Simulation summary

- dissociative ionization of gas-phase PO2I by electron impact to give PO2⁺ + I + 2e⁻: CCSD(T)//ωB97X-D3(BJ) (remark: not checked against measurements) thermochemical reaction threshold ΔE(0 K) 12.83 eV
- SiOCH model surface of methylated a-SiO2 (2.8 Si-CH3/nm², 1.4 OH/nm²), reaction O-H* + benzaldehyde → O-(benzaldehyde·H)*, 1.45 nm² cell: r²SCAN+rVV10 (remark: one patch of a glass that a learned potential made; the slab may have a lower form) atoms-in-molecules (AIM) charge of the reacting H atom at the transition state 0.66 e, atoms-in-molecules (AIM) charge of the reacting C atom at the transition state 0.85 e